{"compound": "Ir(111), with a quarter layer of O in fcc hollows (2×2)", "system": "F atom (bonded to Si, and to Ir of the surface) of intact adsorbed SiMe3F, coverage 0.98 per nm²", "method": "PBEsol ΔSCF on r2SCAN+rVV10 geometries", "remark": "not checked against measurements", "core-level F 1s binding-energy shift (relative to F bonded to Si in gaseous SiMe3F, after adding the adsorbate-free surface's work function) [eV]": -0.71}
{"compound": "pristine bixbyite-type In2O3(111)", "system": "F atom (bonded to C; one of 6 alike) of intact adsorbed hexafluoroacetylacetone (enol), adsorbate coverage of 0.56 per nm²", "method": "PBEsol ΔSCF on r2SCAN+rVV10 geometries", "remark": "not checked against measurements", "core-level F 1s binding-energy shift (relative to F bonded to C in gaseous Hhfac, a mean over 6 such atoms) [eV]": -1.63}